Calculated properties

With rVV10, we obtain for TlCdFI2 in P21/m a theoretical band gap of 2.11 eV.